With r²SCAN+rVV10, we obtain for titanium trialuminide (112) (I4/mmm)/yttrium orthoaluminate (100) (Pnma), lattice match 2 (remark: this method failed a lab check: work of separation) a work of separation of 1.41 J/m².
With HSE06 with r²SCAN's spin-orbit shift, we obtain for a MoSTe/hafnium diselenide van der Waals heterostructure (remark: unreliable, as it has next to no gap) a calculated lower sheet's gap of 1.13 eV and a calculated upper sheet's gap of 1.49 eV.
Calculations on BaCu2O2(001) (I4_1/amd) on silicon(110) (Fd-3m), lattice match 3 with r²SCAN+rVV10 with HSE06 band edges yield a valence offset (film less substrate) of -1.53 eV and a conduction offset (film less substrate) of -0.0663 eV.
Calculations on the junction between cadmium sulfide and ZnSe1−xTex (x = 0.625), strained to InP (110) with HSE06+SOC yield an electron barrier from the first layer into the second of 0.937 eV, a hole barrier from the first layer into the second of -1.19 eV, a calculated first layer's gap of 2.09 eV and a calculated second layer's gap of 1.84 eV.
Calculations on the junction between AlxGa1−xAs (x = 0.8125) and AlxGa1−xAs (x = 0.25), strained to GaAs (001) with HSE06+SOC yield an electron barrier from the first layer into the second of -0.0134 eV, a hole barrier from the first layer into the second of -0.330 eV, a calculated first layer's gap of 1.97 eV and a calculated second layer's gap of 1.62 eV.
Calculations on P-4m2 AlGaAs2(100) [zincblende (110)] on I4/mmm K2HgO2(001) with r²SCAN+rVV10 yield a work of separation of 0.185 J/m², a shortest distance across of 3.37 Å and an interface dipole of 0.904 eV.
Calculations on barium fluoride (111) (Fm-3m) on bismuth telluride (0001) (R-3m) with r²SCAN+rVV10 with HSE06 band edges yield a valence offset (film less substrate) of -3.64 eV and a conduction offset (film less substrate) of 4.93 eV.
With r²SCAN+rVV10 with HSE06 band edges, we obtain for I-42d SiO2(110) on Aea2 Si2CN4(100) a valence offset (film less substrate) of -1.73 eV and a conduction offset (film less substrate) of 0.326 eV.
With HSE06+SOC, we obtain for the junction between MgSe1−xTex (x = 0.6875) and magnesium selenide, strained to GaSb (001) an electron barrier from the first layer into the second of -0.319 eV, a hole barrier from the first layer into the second of 0.965 eV, a calculated first layer's gap of 2.72 eV and a calculated second layer's gap of 3.36 eV.
Calculations on TiAl on ZnSe(110) with r²SCAN with HSE06 band edges (remark: this method failed a lab check: a barrier's change between two contacts on one III–V crystal; this method failed a lab check: a barrier's change between two nitrides or other such compounds on Si or Ge) yield an electron barrier of 0.672 eV and a hole barrier of 1.62 eV.
Calculations on barium peroxide (001) (I4/mmm) on lithium fluoride (100) (Fm-3m) with r²SCAN+rVV10 with HSE06 band edges yield a valence offset (film less substrate) of 3.82 eV and a conduction offset (film less substrate) of -4.17 eV.
With r²SCAN+rVV10, we obtain for F-43m GaAs(110) on I-42d CdSnP2(110) a work of separation of 1.66 J/m², a shortest distance across of 2.34 Å and an interface dipole of -0.00760 eV.